the gas-phase dissociative electron attachment e⁻ + H2CS → HCS⁻ + H
functional: PBE0-D3(BJ)//ωB97X-D3(BJ)
remark: not checked against measurements
0 K thermochemical limit for the reaction: 3.02 eV

8-formula-unit SrTiO3 perovskite supercell with 4 Ca substituted for Sr, one quasi-random cell, (001) film clamped to the lattice of SrVO3, space group Pm, pseudocubic axes a ≤ b
functional: DFT (PBEsol)
remark: the same calculation in PBEsol on the r2SCAN+rVV10 structure missed its lab check; for one orientation of the dopants
electronic dielectric constant along a: 6.15
ε∞ along b: 6.19
ε^∞_cc: 5.66